Calculated properties

reaction Hf(N(CH3)2)3N* → Hf(N(CH3)2)2N* + N(CH3)2* on Hf/N-terminated HfN(100); rev-vdW-DF2 (remark: this method puts whole depositions too far uphill; the program warned about an electronic state); ΔE_rxn (species adsorbed separately) 0.20 eV
surface dissociation step C2H6(ad) → 2 CH3(ad) on molybdenum(111); rev-vdW-DF2 (remark: not checked against measurements); ΔE_rxn (species adsorbed separately) -0.37 eV
the reaction CH2C(O)CH2O* → CH2C(O)CHO* + H* on Cu(111); RPBE//rev-vdW-DF2 (remark: not checked against measurements); ΔE_rxn (species adsorbed separately) 0.06 eV
the reaction Ir(cyclo[CCHCHCHCH])(C2H4)2* → Ir(C2H4)2* + cyclo[CCHCHCHCH]* on Si-terminated IrSi(011) (axes b < a < c); optB88-vdW//rev-vdW-DF2 (remark: this method puts whole depositions too far uphill); ΔE_rxn (species adsorbed separately) -0.04 eV
unpassivated ZrN(100) surface, etch step HF(g) → F (on 1 Zr) + H (on 1 N) (HF splitting its H-F bond, starting over Zr and N), 1.36 nm² supercell; rev-vdW-DF2//r²SCAN+rVV10 (remark: not checked against measurements; its electronic state is in doubt); reaction energy from the separated reactants to the product -1.52 eV
amorphous Al2O3 with 7.2 OH per nm², reaction OH* + BuNH2 → C4H10N* + H2O (BuNH2 = butylamine), 1.11 nm² cell; ωB97M-V//r²SCAN+rVV10 (remark: not checked against measurements; one patch of a glass that a learned potential made; the slab has a lower form); E(adsorbed products) − E(separated reactants) -0.30 eV; reaction energy to the fully separated products, referenced to the separated reactants 0.41 eV; overall reaction energy, separated reactants to separated products (annealed surface) 0.23 eV; byproduct desorption energy, E_des 0.71 eV
the reaction CH3NC(CH2)N* → CH2CN* + CH3N* on Al-terminated RuAl(100); r²SCAN+rVV10//rev-vdW-DF2 (remark: not checked against measurements); ΔE_rxn (species adsorbed separately) 1.00 eV
the reaction Ti(C6H6)(NH2)* → Ti(NH2)* + C6H6* on N/Ti-terminated TiN(100); RPBE//rev-vdW-DF2 (remark: this method puts whole depositions too far uphill); ΔE_rxn (species adsorbed separately) 1.61 eV
stepped Si(001)-2x1:H surface, SB steps, no rebonding at the edge, reaction H* + H* → H2(g) (recombinative desorption) at two neighbouring atoms of a step's edge (Ge-H and Ge-H), 4.73 nm² supercell; r²SCAN+rVV10 (remark: not checked against measurements; a state with two lone dangling bonds may have a lower, spin-polarized form); ΔE_r to the adsorbed product state, prior to desorption 1.88 eV
amorphous Si3N4 surface with 4.3 NH2 nm⁻² and 4.3 NH nm⁻², reaction GeH4 → GeH3* + H* (with the H going to the surface's N, opening one of the surface's Si-N bonds), surface cell area 1.16 nm²; rev-vdW-DF2//r²SCAN+rVV10 (remark: not checked against measurements; its edge-sharing tetrahedra may be unusually reactive; one patch of a glass that a learned potential made; the slab has a lower form); E(adsorbed products) − E(separated reactants) -0.01 eV
surface reaction NbBr5* + Si* → NbBr4* + SiBr* on the Si-terminated NbSi2(10-12) surface; RPBE//rev-vdW-DF2 (remark: this method puts whole depositions too far uphill); ΔE_rxn (species adsorbed separately) -0.93 eV
reaction Al(CH3CH(CH2)CH3)2* + Co(tmeda)Cl2* → Al(CH3CH(CH2)CH3)2Cl* + Co(tmeda)Cl* on Al/Co-terminated CoAl(110), tmeda: tetramethylethylenediamine; r²SCAN+rVV10//rev-vdW-DF2 (remark: this method puts whole depositions too far uphill; the energy of spin polarization is rev-vdW-DF2's; the slab's lower magnetic state isn't used); ΔE_rxn (species adsorbed separately) -0.70 eV
amorphous ZrO2 network, reaction Zr-O + HCl → Zr-Cl + H-O of one molecule with one Zr-O bond, single typical site: bond length 2.02 Å, Zr under attack with 7 O neighbors, departing O with 3 Zr neighbors and angles to the bond of 107° and 145°; PBE0-D3(BJ) on r²SCAN+rVV10 geometries (remark: the same calculation in r2SCAN+rVV10 missed its lab check on reaction energies; a learned potential made the glass; other bonds change too; the search is unsure in glasses with a metal; the molecule falls apart with no barrier; the attacked bond doesn't fully break); Δ_rE relative to the infinitely separated molecule and glass, negative if exoergic 0.66 eV
the reaction CH3CH(CH3)NC(CH3)(O)NC(CH3)CH3* → CH3CH(CH3)NC(CH3)O* + CH3C(CH3)N* on Co(0001); optB88-vdW//rev-vdW-DF2 (remark: not checked against measurements); ΔE_rxn (species adsorbed separately) -1.82 eV
the reaction Ru(Me-amd)(CO)2* → Ru(CO)2* + Me-amd* on Ru(10-15), Me-amd: N,N'-dimethylacetamidinate; RPBE//rev-vdW-DF2 (remark: this method puts whole depositions too far uphill); ΔE_rxn (species adsorbed separately) -0.59 eV
RhHCl2* + H* -> RhCl2* + H2* on Al/Rh-terminated RhAl (110); rev-vdW-DF2 (remark: this method puts whole depositions too far uphill); ΔE_rxn (species adsorbed separately) 0.16 eV
Al(CH3)2I(a) → Al(CH3)I(a) + CH3(a) at the Al-terminated Al3Ta(110) surface; rev-vdW-DF2 (remark: this method puts whole depositions too far uphill); ΔE_rxn (species adsorbed separately) 0.22 eV
decomposition of surface-bound CH3C(C)CH to surface-bound CH3C(C)C and hydrogen adatom on Rh(111); r²SCAN+rVV10//rev-vdW-DF2 (remark: not checked against measurements; the slab's lower magnetic state isn't used); ΔE_rxn (species adsorbed separately) 0.15 eV
SiN(CH3)2(ads) → N(CH3)2(ads) + Si(ads) on Si-terminated Mo3Si(110); rev-vdW-DF2 (remark: not checked against measurements); ΔE_rxn (species adsorbed separately) -0.09 eV
reaction Pt(MeCp)(CH3)3* → Pt(CH3)3* + (MeCp)* on Pt(111); RPBE//rev-vdW-DF2 (remark: this method puts whole depositions too far uphill); ΔE_rxn (species adsorbed separately) -1.66 eV
CCCHCO(a) → CHCC(a) + CO(a) at the Si-terminated CoSi2(111) surface; optB88-vdW//rev-vdW-DF2 (remark: not checked against measurements); ΔE_rxn (species adsorbed separately) -0.15 eV
non-crystalline SiO2 with 4.1 surface OH groups per square nanometer, reaction OctPO3H2 → C8H18O3P* + H* (by O-H scission, opening one of the surface's Si-O bonds; OctPO3H2 = octylphosphonic acid), surface cell area 2.90 nm²; rev-vdW-DF2//r²SCAN+rVV10 (remark: not checked against measurements; one patch of a glass that a learned potential made; the slab has a lower form); E(adsorbed products) − E(separated reactants) -1.59 eV
Si(111) capped by a monolayer of H, one on each topmost Si, etch step (*Si)SiF3 + F2(g) → *SiF + SiF4(g) (F2 breaking the last Si-Si back bond), 1.15 nm² supercell; r²SCAN+rVV10 (remark: not checked against measurements); energy of the separated products relative to the separated reactants -7.91 eV
ligand dissociation step *Al(N(CH3)2)3 → *Al(N(CH3)2)2 + *N(CH3)2 over the Al–Sc-terminated Al3Sc (111) facet; optB88-vdW//rev-vdW-DF2 (remark: this method puts whole depositions too far uphill); ΔE_rxn (species adsorbed separately) 0.08 eV
amorphous InGaZnO4 with 6.9 OH per nm², reaction O-H* + TiCl4 → O-TiCl3* + HCl (first ligand exchange), 1.16 nm² cell; HSE06-D3(BJ)//r²SCAN+rVV10 (remark: not checked against measurements; one patch of a glass that a learned potential made); reaction energy from separated reactants to separated products, best site found -1.31 eV
reaction Ni(dmap)2* → Ni(dmap)* + dmap* on Ni-terminated δ-Ni2Si(100) (axes b < a < c), dmap: 1-dimethylamino-2-propoxide; rev-vdW-DF2 (remark: this method puts whole depositions too far uphill); ΔE_rxn (species adsorbed separately) -1.80 eV
Ni(tmeda)Cl2 + AlI2 → Ni(tmeda)Cl + AlClI2 with each species adsorbed on Al/Ni-terminated NiAl(110), tmeda: tetramethylethylenediamine; optB88-vdW//rev-vdW-DF2 (remark: this method puts whole depositions too far uphill; a pose with a barely broken bond is lower); ΔE_rxn (species adsorbed separately) -1.20 eV
surface reaction CH3NCH_ads → CH3N_ads + CH_ads on C54 TiSi2(111), Si termination; RPBE//rev-vdW-DF2 (remark: not checked against measurements); ΔE_rxn (species adsorbed separately) -0.29 eV
FSG (SiOF) with 7 at.% F (modeled as Si36F8O68), reaction Si-O + H2 → Si-H + H-O of one molecule with one Si-O bond, search over bonds of this kind, lowest result; PBE0-D3(BJ) on r²SCAN+rVV10 geometries (remark: the same calculation in r2SCAN+rVV10 missed its lab check on reaction energies; the glass is a bond-switching model); Δ_rE relative to the infinitely separated molecule and glass, negative if exoergic 0.68 eV
fluorine-passivated β-Ga2O3(010) with 11.6 fluorine atoms per nm², ligand transfer F* + HCOOH → HCOO* + HF, which hands HCOO to a top Ga atom (originally bonded to 3 F and 2 O), 1.37 nm² supercell; RPBE//r²SCAN+rVV10 (remark: not checked against measurements; the product has a lower form; the surface is metastable, as it has a lower form); energy of the separated products relative to the separated reactants -0.18 eV; reaction energy of the product desorption step 0.30 eV
dissociation of adsorbed CH2NC into adsorbed CH2 and CN on Ni/Si-terminated NiSi(010) (lattice parameters b < a < c); r²SCAN+rVV10//rev-vdW-DF2 (remark: not checked against measurements); ΔE_rxn (species adsorbed separately) -0.58 eV
bare W(110) surface, reaction HfCp(NMe2)3 → C11H22HfN3* + H* (by C-H scission; HfCp(NMe2)3 = (cyclopentadienyl)tris(dimethylamido)hafnium) at a full inhibitor layer of diethyl sulfide (bound by Et2S → C2H5S* + C2H5*; 2.7 per nm²), less one molecule per cell,, surface cell area 1.48 nm²; r²SCAN+rVV10 (remark: not checked against measurements; the inhibitors move aside, over an unknown barrier); E(adsorbed products) − E(separated reactants) -1.46 eV